Calculated properties

| Compound | Space group | System | Method | Remark | Result | experiment |
|---|---|---|---|---|---|---|
| CoNiY2 | I41md, tetragonal | - | r²SCAN | - | rigidity modulus 26 GPa; E-modulus 69 GPa | - |
| Y2CuHfO6 | P21/c | - | r²SCAN | - | maximum local moment m_max 0.55 Bohr magnetons; net magnetization 0.00 T; energy change from FM to the most stable non-FM ordering -106 meV per magnetic atom | - |
| orthorhombic O3VY | - | - | r²SCAN+U | - | ρ 5.53 g/cm^3; energy above the convex hull of competing phases -48 meV per atom | - |
| As2Co3O8 | R-3m, rhombohedral | - | r²SCAN+U | the crystal is unstable | decomposition energy per O2 released 3.30 eV per molecule | - |
| ordered PtGe0.5Si0.5 | Pmn21, orthorhombic | - | r²SCAN | - | K_0 173 GPa | - |
| ordered FeGa1.5Al2.5 | Cmcm, orthorhombic | - | r²SCAN | - | E_f -0.09 eV/atom | - |
| Ba8S2Se5 | I4/mmm, tetragonal | - | r²SCANh | - | net spin moment 0.00 μB/atom | - |
| Y6Fe3Ni | Amm2 | - | r²SCAN | - | volume per atom 23.6 Å³ per atom | - |
| Sn2Sr | R-3m, rhombohedral | - | r²SCAN+rVV10 | - | E_f -0.62 eV/atom | - |
| MnAu6Zn | P21/m | compare: mixture | BEEF-vdW | - | formation energy calculated with the BEEF-vdW functional -0.118 eV/atom; BEEF-vdW ensemble standard deviation of the formation energy 0.078 eV/atom; ensemble uncertainty of the reaction energy for formation from the competing phases 4 meV per atom; fraction of ensemble samples in which its formation from the competing phases is energetically favourable 14 % | - |
| Cu5Co13O24 | Cm | - | r²SCAN+U | - | E_f -1.13 eV/atom | - |
| Mo3PN4 | P63mc | no spin | r²SCAN+rVV10 | - | volume per atom 10.2 Å³ per atom | - |
| BaMoO3 | Pn-3, cubic | - | r²SCAN | - | net spin moment 0.15 μB/atom | - |
| BiZn2Mn2GaTe4 | R3m | - | r²SCAN+rVV10 | - | ρ 5.72 g/cm^3; energy above the convex hull of competing phases 45 meV per atom; E_coh per atom 2.99 eV/atom | - |
| Cu3PSe2S2 | Pmn21 | - | r²SCAN | - | rigidity modulus 34 GPa; E-modulus 90 GPa | - |
| Fe5SiW | Amm2, orthorhombic | - | r²SCAN | - | E_f -0.01 eV/atom | - |
| AsBa2 | I4/mmm, tetragonal | - | the RPA on formation and cohesion (on r²SCAN's orbitals) | - | ACFDT-RPA formation energy -1.02 eV/atom; RPA atomization energy per atom 3.16 eV/atom | - |
| CoNi2Sb4Ti | P3m1, trigonal | - | r²SCAN+rVV10 | the magnetic order is undecided | maximum local moment m_max 0.83 Bohr magnetons; net magnetization 0.07 T; magnitude of the spin polarization at the Fermi level 6 %; energy change from FM to the most stable non-FM ordering 0.0 meV per magnetic atom | - |
| MgNaO6ScW | P21, monoclinic | - | HSE06 | - | bulk modulus K at the HSE06 level 144 GPa; elastic shear modulus μ at the HSE06 level 78 GPa; elastic modulus E at the HSE06 level 198 GPa | - |
| CCl2N2S2 | P21/m, monoclinic | - | r²SCAN+D4 | - | net spin moment 0.00 μB/atom | - |
| Ag2HfO3 | P212121 | - | r²SCAN | - | volume per atom 15.1 Å³ per atom | - |
| Cr2Ge3Mn3O12 garnet | - | - | r²SCAN+U | - | ρ 5.16 g/cm^3; energy above the convex hull of competing phases 10 meV per atom | density 5.197 g/cm³ (garnet, X-ray density) |
| ReOCl4 | I4 | - | r²SCAN+rVV10 | - | rigidity modulus 8 GPa; E-modulus 21 GPa | - |
| Cr2CN | C2/m | - | r²SCAN | - | ρ 6.08 g/cm^3; energy above the convex hull of competing phases 143 meV per atom; E_coh per atom 5.13 eV/atom; DOS at the Fermi level 0.65 per eV per atom | - |
| MgO | P63/mmc | - | r²SCAN+rVV10 | - | E_f -2.90 eV/atom | MgO (Fm-3m): formation enthalpy -601.6 kJ/mol (298 K, microcrystal) |
| P3Sc2Y2Zr | Imm2, orthorhombic | - | r²SCAN+rVV10 | - | volume per atom 20.4 Å³ per atom | - |
| Co2AlS4 | Fd-3m | - | PBEsol | - | ρ 4.25 g/cm^3; energy above the convex hull of competing phases 111 meV per atom; DOS at the Fermi level 0.43 per eV per atom | - |
| CdAuS2 | C2/m | - | r²SCAN | - | E_f -0.35 eV/atom | - |
| FeMnSi | Pnma, orthorhombic | - | r²SCAN | - | E_f -0.35 eV/atom | - |
| Ta4Mn | R-3m | - | r²SCAN | - | ρ 15.71 g/cm^3; energy above the convex hull of competing phases 116 meV per atom; E_coh per atom 6.95 eV/atom; DOS at the Fermi level 0.96 per eV per atom | - |
| LaTi15O24 | R-3 | - | r²SCAN+U | - | E_f -3.16 eV/atom | - |
| RuReO6 | R-3 | - | r²SCAN | - | K_0 44 GPa | - |